Calculated properties

Crystal & Space group & Case & Theory & Remark & Result \\
\hline
adsorbed cyclo-C(CH$_{2}$CH$_{3}$)CHCH(O)CHCH on the (10-11) surface of ruthenium & - & - & RPBE//rev-vdW-DF2 & the same calculation in rev-vdW-DF2 missed its lab check & formation energy referenced to gas-phase CH$_{4}$, H$_{2}$O and H$_{2}$ 7.92 eV \\
InGaZnO$_{4}$ (amorphous) & - & O atom (neighbours Zn at 2.02 Å (which has 4 O), In at 2.13 Å (5 O), In at 2.14 Å (6 O), In at 2.27 Å (6 O)), melt-quench model no. 2, without defects, 1 eV smearing, energy calibration from the experimental ZnO peak position & r²SCAN with half a core hole & such values missed their lab check; a learned potential made the glass & O K-edge XANES peak energy (peak 5 of 5) 545.5 eV \\
gaseous Nb(O)Me & - & name: methyloxoniobium & ωB97M-V without VV10//ωB97X-D3(BJ) & - & μ 3.96 D \\
gas-phase reaction SbCl2(OtBu) → SbCl2 + OtBu & - & - & ωB97M(2)//PBE0-D3(BJ) & not checked against measurements & BDE_298 313.4 kJ/mol \\
gaseous C2F5CH=CH2⁺ & - & doublet, cation of: 3,3,4,4,4-pentafluoro-1-butene & ωB97X-D3(BJ) & - & Hirshfeld charge of the CH$_{2}$ group 0.48 e; Hirshfeld charge of the CH group 0.28 e; lowest Hirshfeld net atomic charge for carbon with no bonded hydrogen neighbour 0.14 e; most positive charge from Hirshfeld population analysis among carbon atoms carrying no hydrogen 0.23 e; algebraically smallest Hirshfeld charge of an individual fluorine atom -0.03 e; max. Hirshfeld charge on one F atom -0.01 e \\
otherwise H-terminated Si(001)-2×1 & - & band of the bend of GeH bonded to Ge and two Si (2 modes per cell) at the reacting site after the step SiH3CH3(g) → SiH2CH3* + H* (at the two atoms of one dimer (bare Ge and bare Ge)), cell area 2.4 nm² & r²SCAN+rVV10 & not checked against measurements; this method's intensities are noisy on Si and Ge, and weak ones by twofold or more; the product may have lower forms & out-of-plane IR intensity per cell 0.6 km/mol \\
a 5-layer stack of BN in Ab Bc Ca Bc Cb stacking & - & sites lettered from the bottom, anions in capitals & rev-vdW-DF2 with spin-orbit coupling & not checked against measurements & calculated band gap 4.12 eV \\
reaction Ti(CH3CH(CH3)O)4* + H* → Ti(CH3CH(CH3)O)3* + CH3CH(CH3)OH* on N/Ti-terminated TiN(100) & - & - & harmonic transition-state theory on r²SCAN+rVV10//rev-vdW-DF2 & the same calculation in rev-vdW-DF2 missed its lab check on barriers; the saddle is only one stage's, and another may be higher; DFT didn't follow the whole path & lg(k$_{f}$/s⁻¹) at 200 °C, site-normalised, unit coverages -8.8; lg(k$_{f}$/s⁻¹) at 300 °C, site-normalised, unit coverages -4.8; lg(k$_{f}$/s⁻¹) at 400 °C, site-normalised, unit coverages -2.0; log10 of the reverse reaction rate per site in s⁻¹ at unit coverages and 300 °C 10.5 \\
Σ5 (430)/(100)[001] asymmetric tilt grain boundary in fcc Au & - & - & DFT-r2SCAN & this method missed its lab check & grain boundary formation energy 0.388 J m-2; area-normalised excess volume 0.38 Å \\
a-InGaZnO (In:Ga:Zn = 4:2:3) & - & In atom (with a share of the trapped electrons; neighbours O at 2.12, 2.15, 2.19, 2.36 and 2.42 Å; nearest metal Zn at 2.78 Å; 4.71 Å from the defect) at interstitial H (charge -1; as a hydroxyl; nearest metals Ga at 2.3 Å, Zn at 2.5 Å, Zn at 2.5 Å, Zn at 2.5 Å and Ga at 2.6 Å) & DFT-r2SCAN & not checked against measurements; a learned potential made the glass; it may ionize in a larger cell; metals trap two of the electrons, and in HSE06 such forms are almost never as stable as charge +1; without the cell's charged background, about 0.2 eV higher per unit of positive charge; with the core hole its sign may differ & initial-state In 1s core-level shift (CLS) from the mean In binding energy in the defect-free film -0.05 eV; initial-state In 1s core-level binding energy shift relative to the same atom in the defect-free structure -0.01 eV \\
a-HfO$_{2}$ with an OH site density of 6.7 sites/nm² & - & bis(cyclopentadienyl)dimethylhafnium adsorbed on a full inhibitor layer of (dimethylamino)trimethylsilane (bound by SiMe3(NMe2) + H* → SiC3H9* + C2H7N; 2.5 per nm²), 1.19 nm² supercell & transition-state theory on ωB97M-V//r²SCAN+rVV10 & not checked against measurements; one patch of a glass that a learned potential made; with estimated vibrations & Arrhenius activation energy for molecular desorption (250 °C) 0.78 eV; log10 of the rate constant for non-dissociative desorption in s⁻¹ at 150 °C 8.5; log10 of the rate constant for non-dissociative desorption in s⁻¹ at 250 °C 10.3; log10 of the rate constant for non-dissociative desorption in s⁻¹ at 350 °C 11.5 \\
quartz (SiO$_{2}$) & #154 & C dopant on a Si site, charge -1, spin 1/2, about C1 symmetry, nucleus: Si with 4 O at 1.61 to 1.63 Å, 2.63 Å from the atom with the most spin & DD-PBE0 on HSE06 geometries & this charge is never the stable one & ∫(ρ↑ − ρ↓) dV over the atom's Voronoi cell 0.004 electrons \\
the gas-phase reaction AlCl3(CO) → AlCl3 + CO & - & - & a collision-limit estimate on ωB97M-V//PBE0-D3(BJ) & not checked against measurements & maximum possible log10 k∞ at 200 °C, k∞ in s⁻¹ 12.1; maximum possible log10 k∞ at 300 °C, k∞ in s⁻¹ 13.0 \\
gas-phase reaction e + Pd(OH) → OH⁺ + Pd + 2e & - & - & ωB97M-V//ωB97X-D3(BJ) & not checked against measurements & E$_{th}$ (thermochemical, 0 K) 15.15 eV \\
a-Si$_{3}$N$_{4}$ with 4.3 NH$_{2}$/nm² and 4.3 NH/nm² & - & Mo(CO)6 adsorbed on a full inhibitor layer of 1,2,4-triazole (bound by triazole + NH2* → C2H2N3* + NH3; 3.4 per nm²), less one molecule per cell,, 1.16 nm² supercell & transition-state theory on r²SCAN+rVV10 & not checked against measurements; one patch of a glass that a learned potential made; the slab has a lower form; with estimated vibrations & Arrhenius activation energy for molecular desorption (250 °C) 0.61 eV; log10 of the pre-exponential factor for molecular desorption in s⁻¹ at 250 °C 16.4; log10 of the rate constant for non-dissociative desorption in s⁻¹ at 150 °C 9.2; log10 of the rate constant for non-dissociative desorption in s⁻¹ at 250 °C 10.6; log10 of the rate constant for non-dissociative desorption in s⁻¹ at 350 °C 11.5 \\
hcp Ti(0001) interlayer of 2 atomic planes between fcc Rh(111) leads & - & layers named in order from the bottom, domain matching 16:13:16 in surface cells, strain within 1%, close-packed rows offset in azimuth by 14° then 14° relative to the preceding layer, one lead twinned relative to the other & DFT-r2SCAN & an idealized interface; a lower structure may exist & d$_{interlayer}$ (bottom Rh/Ti) 2.11 Å; d$_{min}$(Rh–Ti) between the lower Rh and the Ti 2.29 Å \\